crystal	case	theory	remark	Eem^vert (e⁻ capture, initial q = +2) [eV]	E_opt (vertical), electron photoionization to the conduction band from charge +1 [eV]
baddeleyite (ZrO₂)	technetium dopant on a zirconium site, net spin 1 μB at charge +2 and 2 μB at charge +1	HISS	such values missed their lab check	3.67	5.86